DFT results

1. orthorhombic beryllium pyrophosphate (Be2P2O7) in Pmn21: r²SCAN calculated density 2.45 g cm⁻³, ΔE vs. competing phases -2 meV atom⁻¹, cohesive energy 5.74 eV per atom
2. SnS (dopant: Na, doping density: 10^18/cm³, growth: 700 °C at anion share 1): HSE (33% exact exchange) thermal ionisation energy of the acceptor 0.00140 eV
3. NV⁻ center in diamond with Ge at both the cap and back sites under (+2, +1.2, +2)% strain: our DFT code (r2SCAN) zero-phonon line (ZPL) 1.517 eV, Huang–Rhys parameter S 2.34, Stark difference dipole along z 1.95 D
4. Fe Σ3(111) with C and W: VASP (PBEsol) average segregation energy -0.920 eV per solute, strengthening/embrittling energy (positive if embrittling) -0.537 eV per solute, grain boundary excess volume per unit area 0.851 Å
5. trigonal Cs2ThI6 in P-3m1: r2SCAN+rVV10 E_form -1.63 eV per atom
6. cubic CsKI2 in Fm-3m: r2SCAN+rVV10 E_form -1.71 eV per atom
7. cubic yttrium hexaboride (YB6) in Pm-3m: GGA-PBE calculated density 3.71 g cm⁻³, ΔE vs. competing phases 33 meV atom⁻¹, cohesive energy 6.36 eV per atom, electronic DOS g(E_F) 0.12 per eV per atom [experimental value: density = 3.72 g/cm³ (288 K)]
8. tetragonal TlNi2S2 in I4/mmm, (001) surface, spin-paired calculation: GGA-PBE surface energy σ 0.13 J/m²
9. monoclinic Ni2IrZn2 in C2/m: r²SCAN E_form -0.15 eV per atom
10. tetragonal TiSiSe in P4/nmm, (001) surface: r2SCAN+rVV10 work function φ 5.13 eV
11. pyrite-type zinc disulfide: DD-RSH-CAM with spin-orbit coupling calculated bandgap energy 2.80 eV [experimental value: band gap = 2.7 eV]
12. cubic MgPtSn in F-43m: r²SCAN total magnetic moment per atom 0.00 μB/atom
13. tetragonal thallium gallium disulfide (TlGaS2) in I4/mcm: optB86b-vdW mean atomic volume 23.6 Å3/atom
14. zinc-doped GaAs containing 30 mol% AlAs, with a dopant concentration of 10^19.4 cm⁻³, after growth in 10^−1 bar of hydrogen at 850 °C and anion share 0.6 followed by annealing at 400 °C: our DFT code (r2SCAN) log₁₀(p/cm⁻³) 19.40, decimal logarithm of the compensation charge density in cm⁻³ 13.87, log10 of the solid solubility limit in atoms/cm³ 20.51, μ − μ_sat -0.551 eV
15. zinc-blende ZnS in F-43m: r2SCAN+rVV10 calculated density 4.18 g cm⁻³, ΔE vs. competing phases -571 meV atom⁻¹, cohesive energy 3.35 eV per atom [experimental value: density = 4.09 g/cm³ (α, cubic, 293 K), cohesive energy = 609 kJ/mol (zinc blende)]
16. NaCuTe in P63/mmc, (10-11) surface: r2SCAN+rVV10 surface energy σ 0.49 J/m²